Simulation summary

At the DFT (r2SCAN) level, the (110) YZn12 surface (I4/mmm) (terminated by a half-occupied layer of Zn over 2 Zn and 2 Zn) shows a half the trace of the surface stress tensor (tensile positive) of 2.0 N/m.

At the r2SCAN with HSE06 band edges level, Al(Zr) in Ca3HfZr2N6 (C2/m) (optimal growth conditions for forming the defect) shows a formation energy in the +3 charge state with the Fermi level at the valence band maximum of 2.11 eV, a formation energy in the +2 charge state with the Fermi level at the valence band maximum of 2.52 eV, a formation energy in the +1 charge state with the Fermi level at the valence band maximum of 3.41 eV and a formation energy in the -1 charge state with the Fermi level at the valence band maximum of 3.02 eV.